tetragonal LaMgPd2Zn (I-4m2, tetragonal) was studied in r²SCAN, where its distance between the nearest magnesium and palladium atoms equals 2.64 angstrom, its distance between the nearest palladium and zinc atoms equals 2.64 angstrom and its distance between the nearest lanthanum and palladium atoms equals 3.19 angstrom.
monoclinic ordered SrIn1.5Al0.5 (Cm, monoclinic) was studied in r²SCAN, where its distance between the nearest indium and aluminum atoms equals 2.81 angstrom and its distance between the nearest strontium and indium atoms equals 3.38 angstrom.
Within r2SCAN+rVV10, monoclinic AsBiCa4I2 (P2/m, monoclinic) is found to have a distance between the nearest calcium and arsenic atoms of 2.92 angstrom, a distance between the nearest calcium and bismuth atoms of 3.07 angstrom and a distance between the nearest calcium and iodine atoms of 3.36 angstrom.
C15H13N5O (P-1) was studied in r2SCAN+rVV10, where its distance between the nearest carbon and hydrogen atoms equals 1.07 angstrom, its smallest carbon–carbon separation d_min equals 1.20 angstrom, its distance between the nearest carbon and oxygen atoms equals 1.22 angstrom and its distance between the nearest carbon and nitrogen atoms equals 1.29 angstrom.
trigonal barium dodecahydro-closo-dodecaborate (P31c, trigonal) was studied in r²SCAN, where its distance between the nearest boron and hydrogen atoms equals 1.20 angstrom and its distance between the nearest barium and hydrogen atoms equals 2.72 angstrom.
tetragonal Cl4I2Rb2Th (I4/mmm, tetragonal) was studied in r2SCAN+rVV10, where its distance between the nearest thorium and chlorine atoms equals 2.66 angstrom, its distance between the nearest thorium and iodine atoms equals 3.09 angstrom and its distance between the nearest rubidium and iodine atoms equals 3.81 angstrom.
Within r2SCAN+rVV10, monoclinic MgRbScTe3 (P21/m, monoclinic) is found to have a distance between the nearest magnesium and tellurium atoms of 2.71 angstrom, a distance between the nearest scandium and tellurium atoms of 2.86 angstrom and a distance between the nearest rubidium and tellurium atoms of 3.61 angstrom.
monoclinic MgMn4O8 (C2/m, monoclinic) was studied in r2SCAN+U, where its distance between the nearest manganese and oxygen atoms equals 1.87 angstrom and its distance between the nearest magnesium and oxygen atoms equals 1.95 angstrom.
hexagonal Cu6Ni2Pd (P-6m2, hexagonal) was studied in r²SCAN, where its smallest copper–copper separation d_min equals 2.39 angstrom, its distance between the nearest nickel and copper atoms equals 2.49 angstrom and its smallest palladium–palladium separation d_min equals 2.54 angstrom.
Within r2SCAN+rVV10, orthorhombic CsGaSnTe3 (Cmcm, orthorhombic) is found to have a distance between the nearest gallium and tellurium atoms of 2.61 angstrom, a distance between the nearest tin and tellurium atoms of 3.08 angstrom and a distance between the nearest cesium and tellurium atoms of 3.85 angstrom.
Within r2SCAN+rVV10, triclinic C10H5BrF6O3S (P-1, triclinic) is found to have a distance between the nearest carbon and hydrogen atoms of 1.08 angstrom, a distance between the nearest carbon and fluorine atoms of 1.32 angstrom, a smallest carbon–carbon separation d_min of 1.33 angstrom, a distance between the nearest carbon and oxygen atoms of 1.40 angstrom, a distance between the nearest oxygen and sulfur atoms of 1.42 angstrom and a distance between the nearest carbon and bromine atoms of 1.90 angstrom.
Within r²SCAN, monoclinic AsO5PbTl (C2/c, monoclinic) is found to have a distance between the nearest arsenic and oxygen atoms of 1.69 angstrom, a distance between the nearest thallium and oxygen atoms of 2.04 angstrom and a distance between the nearest lead and oxygen atoms of 2.32 angstrom.
Within r2SCAN+U, trigonal CrLaO6Ti (P-31c, trigonal) is found to have a distance between the nearest chromium and oxygen atoms of 1.86 angstrom, a distance between the nearest titanium and oxygen atoms of 1.95 angstrom and a distance between the nearest lanthanum and oxygen atoms of 2.44 angstrom.
orthorhombic Au3CaLa (Cmcm, orthorhombic) was studied in r²SCAN, where its smallest gold–gold separation d_min equals 2.73 angstrom, its distance between the nearest calcium and gold atoms equals 3.05 angstrom and its distance between the nearest lanthanum and gold atoms equals 3.25 angstrom.
Within r2SCAN+U, Tl2NiGeO6 (C2/m) is found to have a distance between the nearest germanium and oxygen atoms of 1.89 angstrom, a distance between the nearest nickel and oxygen atoms of 2.04 angstrom and a distance between the nearest thallium and oxygen atoms of 2.11 angstrom.
rhombohedral AgAu4LaMg2 (R-3m, rhombohedral) was studied in r²SCAN, where its distance between the nearest magnesium and gold atoms equals 2.71 angstrom, its distance between the nearest silver and gold atoms equals 2.79 angstrom and its distance between the nearest lanthanum and gold atoms equals 3.18 angstrom.
Within r2SCAN+U, triclinic Fe3MnO24P6V2 (P1, triclinic) is found to have a distance between the nearest phosphorus and oxygen atoms of 1.49 angstrom, a distance between the nearest manganese and oxygen atoms of 1.87 angstrom, a distance between the nearest iron and oxygen atoms of 1.89 angstrom and a distance between the nearest vanadium and oxygen atoms of 1.97 angstrom.
Within r2SCAN+U, tetragonal BaCsO4U (I4mm, tetragonal) is found to have a distance between the nearest uranium and oxygen atoms of 2.04 angstrom, a distance between the nearest cesium and oxygen atoms of 2.80 angstrom and a distance between the nearest barium and oxygen atoms of 2.86 angstrom.
Within r²SCAN, Li6AgF12 (R-3) is found to have a distance between the nearest silver and fluorine atoms of 1.91 angstrom and a distance between the nearest lithium and fluorine atoms of 1.91 angstrom.
Within r²SCAN, orthorhombic P3Ta5 (Pnma, orthorhombic) is found to have a distance between the nearest tantalum and phosphorus atoms of 2.42 angstrom.
tetragonal Ni5S2Si (I4/mmm, tetragonal) was studied in r2SCAN+rVV10, where its distance between the nearest nickel and sulfur atoms equals 2.19 angstrom, its smallest nickel–nickel separation d_min equals 2.44 angstrom and its distance between the nearest nickel and silicon atoms equals 2.44 angstrom.
Within r²SCAN, monoclinic AgS3SrY (C2/m, monoclinic) is found to have a distance between the nearest silver and sulfur atoms of 2.52 angstrom, a distance between the nearest yttrium and sulfur atoms of 2.75 angstrom and a distance between the nearest strontium and sulfur atoms of 3.00 angstrom.
tetragonal AuCoZr4 (P4/mmm, tetragonal) was studied in r²SCAN, where its distance between the nearest zirconium and cobalt atoms equals 2.80 angstrom and its distance between the nearest zirconium and gold atoms equals 2.99 angstrom.
Within r²SCAN, Sc13Zr3 (Amm2) is found to have a distance between the nearest scandium and zirconium atoms of 3.17 angstrom and a smallest scandium–scandium separation d_min of 3.19 angstrom.
hexagonal Ag2MgY (P63/mmc, hexagonal) was studied in r²SCAN, where its distance between the nearest magnesium and silver atoms equals 2.84 angstrom and its distance between the nearest yttrium and silver atoms equals 3.02 angstrom.
Within r²SCAN, triclinic F2K9O32Si12Sm3 (P-1, triclinic) is found to have a distance between the nearest silicon and oxygen atoms of 1.58 angstrom, a distance between the nearest samarium and oxygen atoms of 2.28 angstrom, a distance between the nearest potassium and fluorine atoms of 2.57 angstrom and a distance between the nearest potassium and oxygen atoms of 2.73 angstrom.
Within r²SCAN, Nb4Mn3Ru (Pmmm) is found to have a distance between the nearest niobium and manganese atoms of 2.59 angstrom and a distance between the nearest niobium and ruthenium atoms of 2.67 angstrom.
K3Ba2NpSe6 (C2/m) was studied in r2SCAN+rVV10, where its distance between the nearest neptunium and selenium atoms equals 2.77 angstrom, its distance between the nearest barium and selenium atoms equals 3.24 angstrom and its distance between the nearest potassium and selenium atoms equals 3.24 angstrom.
orthorhombic Zn(NH3)CO3 (Pna21, orthorhombic) was studied in r2SCAN+rVV10, where its distance between the nearest nitrogen and hydrogen atoms equals 1.02 angstrom, its distance between the nearest carbon and oxygen atoms equals 1.27 angstrom and its distance between the nearest zinc and oxygen atoms equals 1.95 angstrom.
tetragonal Rh6VZn (P4/mmm, tetragonal) was studied in r²SCAN, where its smallest rhodium–rhodium separation d_min equals 2.64 angstrom, its distance between the nearest vanadium and rhodium atoms equals 2.64 angstrom and its distance between the nearest rhodium and zinc atoms equals 2.67 angstrom.
Within r²SCAN, RbBeVO4 (Pna21) is found to have a distance between the nearest beryllium and oxygen atoms of 1.62 angstrom, a distance between the nearest vanadium and oxygen atoms of 1.68 angstrom and a distance between the nearest rubidium and oxygen atoms of 2.87 angstrom.
Within r²SCAN, monoclinic Al24O40Zn3 (Cm, monoclinic) is found to have a distance between the nearest aluminum and oxygen atoms of 1.74 angstrom and a distance between the nearest zinc and oxygen atoms of 1.87 angstrom.